Within HSE06, AlI3Cl4 [Pmn21] is found to have a computed E_g of 2.12 eV.

ordered Bi2Se1.5S1.5 [Pmc21] was studied in HSE06, where its computed E_g equals 1.68 eV.